Formula  Case  Functional  Remark  Result
clean Ru(0001) surface  band of the antisymmetric deformation of CH3 bonded to N (the lower in wavenumber of 2 such; 2 modes per cell) at the reacting site before the step NMe2* → MeN=CH2* + H* (earlier: NMe2 is adsorbed alone), 1.0 nm² cell  DFT (PBEsol)  not checked against measurements  out-of-plane IR intensity per cell 0.0 km/mol
Q³ α-cristobalite SiO₂(101) surface (4.9 SiOH nm⁻²)  band of the bend of NH bonded to N and Ru (mixed with the twist of NH2 bonded to N and Ru; the higher in wavenumber of 2 such; one mode per cell) at the reacting site after the step O-Ru(EtCp)* + N2H4 → O-Ru(NHNH2)* + EtCpH (earlier: Ru(EtCp)(dmpd) binds at O-H and loses dmpd as Hdmpd; dmpd = 2,4-dimethylpentadienyl), 1.6 nm² cell  rev-vdW-DF2  not checked against measurements; the product may have lower forms  out-of-plane IR intensity per cell 6.6 km/mol
hydroxylated α-Al2O3(0001), with 15.3 bridging OH per nm²  band of the O-H stretch of hydrogen-bonded OH bonded to two Al (the higher in wavenumber of 2 such; one mode per cell) at the reacting site before the step O-SiMe3* + AlMe3 → O-AlMe2* + SiMe4 (earlier: SiMe3(NMe2) binds at O-H and loses NMe2 as HNMe2), 1.4 nm² cell  rev-vdW-DF2  not checked against measurements  out-of-plane IR intensity per cell 140 km/mol
dimerized Si(100)-(2×1) slab with one Si–NH₂ and one Si–H bond per dimer (all Si–NH₂ on the same side of the row)  band of the Si-N stretch of NH bonded to Mo and Si (mixed with the Mo-N stretch of NH bonded to Mo and Si; the lower in wavenumber of 2 such; one mode per cell) at the reacting site after the step N-H* + MoO2Cl2 → N-MoO2Cl* + HCl, 1.2 nm² cell  DFT (PBEsol)  not checked against measurements; the product may have lower forms; rough, from few k-points  IR intensity per cell summed over both in-plane directions 3.5 km/mol
clean monoclinic HfO₂(1̄11) surface  band of the antisymmetric N-C stretch of CH3 bonded to N (mixed with the rock of CH3 bonded to N; the lower in wavenumber of 2 such; one mode per cell) at the reacting site after the step SiMe2(NMe2)2 → SiMe2(NMe2)* + NMe2*, 1.3 nm² cell  DFT (PBEsol)  not checked against measurements; the product may have lower forms; rough, from few k-points  IR intensity per cell summed over both in-plane directions 22 km/mol
amorphous InGaZnO₄ slab bearing 6.9 OH per square nanometer of surface  band of the O-H stretch of weakly hydrogen-bonded OH bonded to Ga and W (one mode per cell) at the reacting site after the step O-H* + WF6 → O-WF5* + HF, 1.2 nm² cell  rev-vdW-DF2  not checked against measurements; one small patch, and a learned potential made the glass; the product may have lower forms  out-of-plane IR intensity per cell 53 km/mol
β-Si₃N₄(0001) surface terminated with 6.0 NH₂ and 6.0 NH per nm²  band of the symmetric N-H stretch of weakly hydrogen-bonded NH2 bonded to Si (one mode per cell) at the reacting site before the step N-H* + B2H6 → N-B2H5* + H2, 1.5 nm² cell  r2SCAN+rVV10  not checked against measurements  out-of-plane IR intensity per cell 0.0 km/mol